Simulation summary

## CeNCl (R-3m)
r2SCAN+rVV10 results
Ce-site V_zz: 1.85 ×10²¹ V/m²
electric field gradient asymmetry η at the cerium nucleus: 0.00
N-site V_zz: -0.50 ×10²¹ V/m²
electric field gradient asymmetry η at the nitrogen nucleus: 0.00
absolute value of eQV_zz/h at the nitrogen nucleus: 0.245 MHz
highest-frequency N NQR line: 0.184 MHz

## V₆IrAs (Pm-3)
r2SCAN results
V-site V_zz: 4.35 ×10²¹ V/m²
electric field gradient asymmetry η at the vanadium nucleus: 0.46
absolute value of eQV_zz/h at the vanadium nucleus: 5.47 MHz
highest-frequency V NQR line: 1.15 MHz
Ir-site V_zz: 0.00 ×10²¹ V/m²
As-site V_zz: 0.00 ×10²¹ V/m²

## CsNb₄Br₁₁ (Pmma)
r2SCAN+rVV10 results
Cs-site V_zz: -1.18 ×10²¹ V/m²
electric field gradient asymmetry η at the cesium nucleus: 0.90
absolute value of eQV_zz/h at the cesium nucleus: 0.098 MHz
highest-frequency Cs NQR line: 0.019 MHz

## Ca₂PaF₁₁ (Ibam)
r2SCAN results
Ca-site V_zz: 3.96 ×10²¹ V/m²
electric field gradient asymmetry η at the calcium nucleus: 0.34
absolute value of eQV_zz/h at the calcium nucleus: 3.91 MHz
highest-frequency Ca NQR line: 0.828 MHz
Pa-site V_zz: 32.2 ×10²¹ V/m²
electric field gradient asymmetry η at the protactinium nucleus: 0.24

## Ta₂Cr₃Ge (P6₃/mmc)
r2SCAN results
Ta-site V_zz: -10.8 ×10²¹ V/m²
electric field gradient asymmetry η at the tantalum nucleus: 0.00
absolute value of eQV_zz/h at the tantalum nucleus: 828 MHz
highest-frequency Ta NQR line: 177 MHz
Cr-site V_zz: 5.51 ×10²¹ V/m²
electric field gradient asymmetry η at the chromium nucleus: 0.40

## NaAgCuBr5 (C2/c)
r2SCAN+U+rVV10 results
Na-site V_zz: 0.50 ×10²¹ V/m²
electric field gradient asymmetry η at the sodium nucleus: 0.42
absolute value of eQV_zz/h at the sodium nucleus: 1.26 MHz
highest-frequency Na NQR line: 0.648 MHz
Ag-site V_zz: -5.74 ×10²¹ V/m²
electric field gradient asymmetry η at the silver nucleus: 0.17

## KTl₂AlF₆ (Fm-3m)
r2SCAN results
K-site V_zz: 0.00 ×10²¹ V/m²
Tl-site V_zz: 0.00 ×10²¹ V/m²
Al-site V_zz: 0.00 ×10²¹ V/m²
F-site V_zz: 4.75 ×10²¹ V/m²
electric field gradient asymmetry η at the fluorine nucleus: 0.00

## FeRu (P4/mmm)
r2SCAN results
Fe-site V_zz: -0.18 ×10²¹ V/m²
electric field gradient asymmetry η at the iron nucleus: 0.00
Ru-site V_zz: 3.36 ×10²¹ V/m²
electric field gradient asymmetry η at the ruthenium nucleus: 0.00
absolute value of eQV_zz/h at the ruthenium nucleus: 37.3 MHz
highest-frequency Ru NQR line: 11.2 MHz

## LaMg9Pt2 (I41/amd)
r2SCAN results
La-site V_zz: -2.80 ×10²¹ V/m²
electric field gradient asymmetry η at the lanthanum nucleus: 0.00
absolute value of eQV_zz/h at the lanthanum nucleus: 13.9 MHz
highest-frequency La NQR line: 2.99 MHz

## SrBiIn₂O₆ (R3)
r2SCAN results
Sr-site V_zz: 7.07 ×10²¹ V/m²
electric field gradient asymmetry η at the strontium nucleus: 0.00
absolute value of eQV_zz/h at the strontium nucleus: 52.1 MHz
highest-frequency Sr NQR line: 8.69 MHz
Bi-site V_zz: -9.87 ×10²¹ V/m²
electric field gradient asymmetry η at the bismuth nucleus: 0.00

## Y3Co2Si4 (C2/m)
r2SCAN results
Co-site V_zz: 5.38 ×10²¹ V/m²
electric field gradient asymmetry η at the cobalt nucleus: 0.81
absolute value of eQV_zz/h at the cobalt nucleus: 54.6 MHz
highest-frequency Co NQR line: 10.9 MHz

## Ca2AuO2Cl (R-3m)
r2SCAN results
Ca-site V_zz: 5.67 ×10²¹ V/m²
electric field gradient asymmetry η at the calcium nucleus: 0.00
absolute value of eQV_zz/h at the calcium nucleus: 5.60 MHz
highest-frequency Ca NQR line: 1.20 MHz
O-site V_zz: 9.95 ×10²¹ V/m²
electric field gradient asymmetry η at the oxygen nucleus: 0.00

## Ir₂TiSi (Cmcm)
r2SCAN results
Ti-site V_zz: 3.34 ×10²¹ V/m²
electric field gradient asymmetry η at the titanium nucleus: 0.17
absolute value of eQV_zz/h at the titanium nucleus: 20.0 MHz
highest-frequency Ti NQR line: 4.27 MHz
Si-site V_zz: 3.32 ×10²¹ V/m²
electric field gradient asymmetry η at the silicon nucleus: 0.85

## C₁₄H₈N₄S₂ (P2₁/c)
r2SCAN+rVV10 results
S-site V_zz: 17.8 ×10²¹ V/m²
electric field gradient asymmetry η at the sulfur nucleus: 0.82
absolute value of eQV_zz/h at the sulfur nucleus: 29.9 MHz
highest-frequency S NQR line: 16.5 MHz

## AgTaO(SeO₃)₂ (Cmcm)
r2SCAN+rVV10 results
Ag-site V_zz: 13.0 ×10²¹ V/m²
electric field gradient asymmetry η at the silver nucleus: 0.16
Ta-site V_zz: -30.6 ×10²¹ V/m²
electric field gradient asymmetry η at the tantalum nucleus: 0.03
absolute value of eQV_zz/h at the tantalum nucleus: 2347 MHz
highest-frequency Ta NQR line: 503 MHz

## CrOF₃ (chromium oxytrifluoride) (P4₁)
r2SCAN+U results
Cr-site V_zz: 6.94 ×10²¹ V/m²
electric field gradient asymmetry η at the chromium nucleus: 0.42
absolute value of eQV_zz/h at the chromium nucleus: 25.2 MHz
highest-frequency Cr NQR line: 13.0 MHz
O-site V_zz: 2.83 ×10²¹ V/m²
electric field gradient asymmetry η at the oxygen nucleus: 0.89